Calculated properties

formula & case & method & remark & result \\
\hline
Ru(0001), with a quarter layer of O in hcp hollows (2×2) & reaction SiMe3(NMe2) → C5H14NSi* + H* (by C-H scission, on the surface's metal atoms; SiMe3(NMe2) = (dimethylamino)trimethylsilane), 1.01 nm² cell & r²SCAN+rVV10 & this method missed its lab check on barriers & activation barrier relative to the adsorbed state 0.51 eV; energy of the transition state with respect to the separated reactants -0.70 eV \\
dissociation of adsorbed AlH₂I into adsorbed AlHI and H on the Al/Co-terminated CoAl(110) surface & - & r²SCAN+rVV10//rev-vdW-DF2 & this method puts whole depositions too far uphill; the slab's lower magnetic state isn't used & reaction energy at infinite separation of the adsorbed species -0.19 eV \\
first intermediate in the aqueous cleavage of the Si-H bond of Si-H on the dimer of a nine-atom cage cut from Si(100) and capped with H (a cluster model of silicon) by F⁻ & 3 further explicit waters, etchant at 1 mol/L, associative path; at this point: adduct & ωB97M-V/SMD//B3LYP-D4 & - & Wiberg bond order between the central Si and the leaving H 0.89; IAO net charge q(Si) of the central atom 0.42 e; IAO partial charge of the leaving hydrogen atom -0.15 e; Wiberg bond order of the new Si–O bond 0.38 \\
Be-substituted ZnO in the layered hexagonal phase, kept flat, with Be at 25% cation-site occupancy & stress-free, one quasi-random Zn36Be12O48 cell & r2SCAN & not checked against measurements & total energy difference with respect to the wurtzite phase 180.2 meV per formula unit \\
atomic I adsorbed on Si/Ti-terminated C54-TiSi2(131) (axes a < b < c) & - & optB88-vdW//rev-vdW-DF2 & the same calculation in rev-vdW-DF2 missed its lab check on binding energies & harmonic ΔG_ads at 200 °C, 10 Pa -2.25 eV; harmonic ΔG_ads at 300 °C, 10 Pa -2.05 eV; harmonic ΔG_ads at 400 °C, 10 Pa -1.84 eV \\
SiH₂Cl₂ on β-Si₃N₄(0001) with surface coverages of 6.0 OH/nm² and 6.0 NH/nm² & coverage 0.67 per nm², intact & HSE06-D3//r²SCAN+rVV10 & not checked against measurements; the surface is metastable, as it has a lower form & energy of adsorption, negative when adsorption is favorable -0.48 eV \\
bare (111)-oriented platinum surface & ordered monolayer of the thiol C18H38S (R-SH → RS* + ½ H2, R = octadecyl), 3.75 molecules per nm², 1 per cell & r²SCAN+rVV10 on rev-vdW-DF2 geometries & not checked against measurements & monolayer formation energy per molecule from the uncoated substrate and the vapor (negative values favorable) -3.27 eV; work function of the surface without the monolayer 5.82 eV \\
interstitial F in amorphous In-Ga-Zn oxide (In:Ga:Zn = 4:1:1) & charge -1, as a fluoride ion, with F bonded to In at 2.09 Å, In at 2.13 Å & r2SCAN & a learned potential made the glass & harmonic wavenumber of the highest localised defect vibration (host immobilised) 458 1/cm; atoms-in-molecules (AIM) charge on that fluorine atom -0.79 e \\